First-principles data

1. Lu<sub>4</sub>Zr<sub>3</sub>O<sub>12</sub> in P1: r2SCAN constant-volume specific heat capacity at 298 K 0.318 J/g·K
2. Ca<sub>4</sub>ZnO<sub>5</sub> in I4: r2SCAN constant-volume specific heat capacity at 298 K 0.686 J/g·K
3. potassium lithium yttrium fluoride in P2<sub>1</sub>/c: r2SCAN constant-volume specific heat capacity at 298 K 0.745 J/g·K
4. ordered BaTe<sub>0.75</sub>Se<sub>0.25</sub> in Pmmm: r2SCAN+rVV10 constant-volume specific heat capacity at 298 K 0.194 J/g·K
5. TlSc<sub>3</sub>(BO<sub>3</sub>)<sub>4</sub> in R32: r2SCAN constant-volume specific heat capacity at 298 K 0.554 J/g·K
6. Sr<sub>3</sub>YRhO<sub>6</sub> in R-3c: r2SCAN constant-volume specific heat capacity at 298 K 0.413 J/g·K
7. Cs<sub>2</sub>Cu<sub>3</sub>TiF<sub>12</sub> in P2<sub>1</sub>/c: r2SCAN constant-volume specific heat capacity at 298 K 0.526 J/g·K
8. KBiS2 in R-3m: r2SCAN+rVV10 constant-volume specific heat capacity at 298 K 0.305 J/g·K
9. VOCl in Pmmn: r2SCAN+U+rVV10 constant-volume specific heat capacity at 298 K 0.593 J/g·K
10. SrBiO2(NO3) in Cm: r2SCAN constant-volume specific heat capacity at 298 K 0.370 J/g·K
11. MgCdS2 in R-3m: r2SCAN constant-volume specific heat capacity at 298 K 0.462 J/g·K
12. CaAg<sub>2</sub>GaF<sub>8</sub> in P2/m: r2SCAN constant-volume specific heat capacity at 298 K 0.549 J/g·K